Simulation summary

Sc3ReC4 (Immm, no. 71) by r2SCAN → lowest principal value of ρe-ph at 300 K from the r2SCAN functional 17.10 uOhm cm, maximum-to-minimum directional resistivity ratio from the r²SCAN functional 4.79, phonon contribution to the resistivity at 77 K (Ziman formula, r2SCAN meta-GGA) 1.86 uOhm cm, temperature coefficient of resistivity (TCR) due to electron-phonon scattering at 300 K, calculated with r2SCAN 0.514 % per K, Drude momentum relaxation time at T = 300 K calculated with r²SCAN 23.8 fs, plasma energy ħω_p (r2SCAN) 2.47 eV
Ge2SbAs3 (Pmc21, no. 26) by r2SCAN+rVV10 → ΔEf -0.05 eV/atom
lanthanum gadolinium oxide (Pna21, no. 33) by r2SCAN, with HSE06's ε∞ → highest zone-centre phonon wavenumber with the longitudinal-optical (LO) correction 593 cm-1
LuFeCoSi2 (I-4m2, no. 119) by r2SCAN → magnetic moment 0.00 Bohr magnetons per atom
Sc19Zr8N26 (Fm-3m, no. 225) by r2SCAN → bulk elastic modulus 222 GPa
NaNi2O4 (P2/m, no. 10) by r2SCAN+U → bulk elastic modulus 96 GPa
MnNbBO5 (P-1) by r2SCAN+U → calculated Eg (direct) 2.11 eV, calculated Eg^SOC 2.04 eV
KPbTiTaO6 (R3m) by r2SCAN → crystallographic density Dx 7.50 g/cm³, signed distance to the hull of all other phases (positive above) 25 meV/atom, cohesion energy 6.05 eV/atom
TaNbN2 (P63mc, no. 186) by r2SCAN → magnetic moment 0.00 Bohr magnetons per atom
LiHg2 (P6222, no. 180) by r2SCAN → shear elastic modulus 5.7 GPa, E-modulus 16.1 GPa
MgRh2TiO6 (R3, no. 146) by r2SCAN+U, Reuss's bound at 300 K → Reuss bound on the bulk modulus at T = 300 K calculated with r²SCAN+U 206.5 GPa
Sn8Si4TeSe5S10 (P1), (100) surface by r2SCAN+rVV10 → surface energy σ 0.34 J/m^2
Zn2Sn2As3P (C2, no. 5), (101) face by r2SCAN+rVV10 → surface energy σ 0.87 J/m^2
ZnNi4O5 (C2/m, no. 12) by r2SCAN+U → shear elastic modulus 100 GPa, E-modulus 258 GPa
Bi4Sb2O9 (Aem2, no. 39) by r2SCAN+rVV10 (remark: without LO-TO splitting) → top zone-centre optical mode 698 cm-1
KNa11Al4F24 (R3, no. 146), (0001) face by r2SCAN (remark: may be polar) → surface energy σ 0.60 J/m^2
Cr3CoBe3B2 (P-62m) by PBEsol → maximum on-site magnetic moment 0.47 μB, μ0M 0.27 T, magnitude of the spin polarization at the Fermi level 32 %, energy of the lowest non-ferromagnetic order relative to the ferromagnetic state 8 meV per magnetic atom
CuMgInTe3 (Cm) by r2SCAN+rVV10 → κL along a at 300 K (BTE, r2SCAN) 5.74 W/mK, lattice thermal conductivity along the b axis at 300 K (BTE, r2SCAN) 7.20 W/mK, c-axis lattice thermal conductivity at 300 K from the Boltzmann transport equation with r2SCAN 5.52 W/mK, phonon mean free path at which the normalized cumulative κL reaches 0.5 (BTE with r2SCAN, T = 300 K) 113.0 nm, direction-averaged phonon thermal conductivity of the isotopically pure crystal at 300 K from the Boltzmann transport equation with r2SCAN 6.29 W/mK, four-phonon contribution to the total scattering rate of heat-carrying phonons at 300 K (BTE, r2SCAN) 18.9 %
MnCo2Ni (Fm-3m, no. 225) by r2SCAN → mean atomic volume 11.4 A^3/atom
Ta2O3F3 (R-3m, no. 166) by r2SCAN → crystallographic density Dx 6.24 g/cm³, signed distance to the hull of all other phases (positive above) 26 meV/atom, cohesion energy 6.61 eV/atom, N(EF) 0.30 per eV per atom
Zn4TeSe3 (P-43m, no. 215) by DD-RSH-CAM with spin-orbit coupling → calculated DD-RSH-CAM minimum direct gap minus fundamental gap 0.00 eV
Cs2InGaTe4 (C2/c, no. 15) by r2SCAN+rVV10 → calculated energy band gap 1.83 eV
YGaC (Cmcm, no. 63) by vdW-DF-cx → ΔEf -0.44 eV/atom
normal spinel zinc ferrite by r2SCAN+U → frequency of the lowest-lying optic mode at the zone centre 125 cm-1